compound, space group, theory, electronic DOS in a window of about ±0.2 eV centered on the Fermi energy [states/eV per atom], mean Fermi speed [10⁵ m/s]
CaHg2, P6/mmm, PBEsol, 0.472, 6.042